Calculated properties

(2×1)-reconstructed Si(100) with each dimer capped by one OH and one H (OH groups all on the same side of the row), reaction Mo(CO)6 → Mo(CO)5* + CO, 1.18 nm² surface unit cell | optB88-vdW//r²SCAN+rVV10 (remark: not checked against measurements) | reaction energy from the separated reactants to the adsorbed products 0.27 eV | reaction energy from the separated reactants to the separated products 0.45 eV | desorption energy of the gaseous by-product 0.19 eV
organosilicate glass (SiCOH) with 25% of the bridging O atoms replaced by CH<sub>2</sub> (Si<sub>32</sub>C<sub>16</sub>O<sub>48</sub>H<sub>32</sub> supercell), reaction Si-O + HBr → Si-Br + H-O of one molecule with one Si-O bond, site selected for a low-energy activated complex, Si–O distance 1.64 Å, first shell of 3 O and 1 C for the attacked Si and 2 Si for the leaving O, Si–O–Si = 135° | r²SCAN+rVV10 (remark: this method missed its lab check on reaction energies; the glass is a bond-switching model) | reaction energy ΔE referenced to the isolated molecule and the bare glass, negative if favorable 0.36 eV
step from cyclo[CCCH<sub>2</sub>CH<sub>2</sub>CHCHCH<sub>2</sub>CH]* and O* (initial state) to cyclo[CCCH<sub>2</sub>CHCHCHCH<sub>2</sub>CH]* and OH* (final state) on the Rh(211) facet | r²SCAN+rVV10//rev-vdW-DF2 (remark: not checked against measurements; the slab's lower magnetic state isn't used) | surface reaction energy ΔE, each adsorbate in its own cell -0.23 eV
the reaction Si2H6* + Br* → SiH3SiH2* + HBr* on Si-terminated tetragonal MoSi2(112) | optB88-vdW//rev-vdW-DF2 (remark: not checked against measurements) | surface reaction energy ΔE, each adsorbate in its own cell 0.69 eV